Task: estimate the HSE result for a Si-for-B substitution next to a vacancy on the B sublattice in c-boron nitride (charge +1, spin 3/2, about Cs symmetry, nucleus: B with 4 N at 1.53 to 1.58 Å, 3.09 Å from the atom with the most spin, mean of 2 alike).
Answer: ¹¹B quadrupolar coupling constant CQ 0.29 MHz, electric field gradient asymmetry parameter 0.45, atomic spin population (Voronoi partitioning) -0.007 electrons, PAW-sphere s spin population of the atom -0.004 electrons and integrated p spin density inside the atomic PAW sphere -0.012 electrons